Computed values

Task: estimate the transition-state theory on HSE06-D3(BJ)//r2SCAN+rVV10 result for the reaction O-H* + Hf(NMe2)4 → O-Hf(NMe2)3* + HNMe2 (Hf(NMe2)4 = tetrakis(dimethylamido)hafnium) at a full inhibitor layer of bis(dimethylamino)dimethylsilane (bound by SiMe2(NMe2)2 + H* → SiC4H12N* + C2H7N; 2.0 per nm²), less one molecule per cell, on β-Si3N4(0001) with 6.0 × 10¹⁴ cm⁻² OH and 6.0 × 10¹⁴ cm⁻² NH (10 Pa gas pressure, 1.50 nm² cell) (remark: not checked against measurements; an unconfirmed saddle; the slab has a lower form; with estimated vibrations).
Answer: log10(k/s⁻¹) from the adsorbed state at 250 °C 11.4, log10 of the reverse rate constant in s⁻¹ at 250 °C 9.6 and base-10 logarithm of the reactive sticking coefficient, 250 °C 0.0

Q: What does transition-state theory on HSE06-D3(BJ)//r2SCAN+rVV10 give for the reaction O-[C3H9Si]* + MoO2Cl2 → O-MoOCl2(O[C3H9Si])* at a full inhibitor layer of (dimethylamino)trimethylsilane (bound by SiMe3(NMe2) + H* → SiC3H9* + C2H7N; 2.5 per nm²), less one molecule per cell, on OH-terminated α-cristobalite SiO2(101) (single silanols, 4.9 OH/nm²) (10 Pa gas pressure, 1.63 nm² cell) (remark: not checked against measurements; with estimated vibrations)?
A: The log10(k/s⁻¹) from the adsorbed state at 400 °C is -4.3.

Task: estimate the transition-state theory on ωB97M-V//r2SCAN+rVV10 result for the reaction O-H* + Mo(NtBu)2(NMe2)2 → O-Mo(NtBu)2(NMe2)* + HNMe2 (Mo(NtBu)2(NMe2)2 = bis(tert-butylimido)bis(dimethylamido)molybdenum) at a full inhibitor layer of aniline (bound by aniline + OH* → C6H6N* + H2O; 4.5 per nm²), less one molecule per cell, on a-Al2O3 (7.2 OH/nm²) (10 Pa gas pressure, 1.11 nm² cell) (remark: not checked against measurements; crowded by its periodic images; from a constrained structure, not a true saddle; one patch of a glass that a learned potential made; the slab has a lower form; with estimated vibrations).
Answer: log10(k/s⁻¹) from the adsorbed state at 250 °C -48.1

Task: estimate the transition-state theory on ωB97M-V//r2SCAN+rVV10 result for the reaction Hf(NEtMe)4 → HfC12H32N4(H)* (in which the surface's O-H bond parts, with what it took from the surface in brackets; Hf(NEtMe)4 = tetrakis(ethylmethylamido)hafnium) at a full inhibitor layer of aniline (bound by aniline + OH* → C6H6N* + H2O; 4.2 per nm²) on a-HfO2 (6.7 OH/nm²) (10 Pa gas pressure, 1.19 nm² cell) (remark: not checked against measurements; a surface atom is drawn up, over an unknown barrier; an unconfirmed saddle; crowded by its periodic images; one patch of a glass that a learned potential made; with estimated vibrations).
Answer: log10(k/s⁻¹) from the adsorbed state at 250 °C -10.9

Q: What does transition-state theory on rev-vdW-DF2//r2SCAN+rVV10 give for the reaction Ta(NtBu)(NMe2)3 → Ta(NtBu)(NMe2)2* + NMe2* (Ta(NtBu)(NMe2)3 = (tert-butylimido)tris(dimethylamido)tantalum) at a full inhibitor layer of (dimethylamino)trimethylsilane (bound by SiMe3(NMe2) → SiC5H14N* + ½ H2; 2.0 per nm²) on clean W(110) surface (10 Pa gas pressure, 1.48 nm² cell) (remark: not checked against measurements; the inhibitors move aside, over an unknown barrier; with estimated vibrations)?
A: The log10(k/s⁻¹) from the adsorbed state at 250 °C is -16.3.

Q: What does transition-state theory on rev-vdW-DF2//r2SCAN+rVV10 give for the reaction [C5H14NSi]* + CoCp(CO)2 → C5H5* + [C5H14NSi]Co(CO)2* (CoCp(CO)2 = dicarbonyl(cyclopentadienyl)cobalt) at a full inhibitor layer of (dimethylamino)trimethylsilane (bound by SiMe3(NMe2) → SiC5H14N* + ½ H2; 1.9 per nm²) on clean Ru(0001) surface (10 Pa gas pressure, 1.57 nm² cell) (remark: not checked against measurements; from a constrained structure, not a true saddle; with estimated vibrations)?
A: The log10(k/s⁻¹) from the adsorbed state at 250 °C is -11.7.

Task: estimate the transition-state theory on optB88-vdW//r2SCAN+rVV10 result for the reaction BuPO3H2 → O2P(OH)Bu* + H* (by O-H scission; BuPO3H2 = butylphosphonic acid) on a-TiO2 (4.1 OH/nm²) (10 Pa gas pressure, 1.46 nm² cell) (remark: r2SCAN+rVV10 missed its lab check on sticking probabilities; one patch of a glass that a learned potential made).
Answer: log10(k/s⁻¹) from the adsorbed state at 250 °C 10.0